Simulation summary

compound & space group & system & theory & ²⁷Al nuclear quadrupole coupling constant (NQCC) [MHz] & net spin within the atom's Voronoi cell [electrons] \\
\hline
α-Al2O3 & R-3c, rhombohedral & chromium-for-aluminum substitution, charge -1, spin 2, about C1 symmetry, nucleus: Al with 6 O at 1.81 to 1.99 Å, 3.2 Å from the atom with the most spin & DD-PBE0 on HSE06 geometries & -3.47 & 0.003 \\
wurtzite AlN & P63mc, hexagonal & defect pair of a silicon-for-aluminum substitution and a zinc-for-aluminum substitution, charge +1, spin 1/2, about C1 symmetry, nucleus: Al with 4 N at 1.87 to 1.91 Å, 1.91 Å from the atom with the most spin & PBEsol on HSE06 geometries & 4.41 & 0.000 \\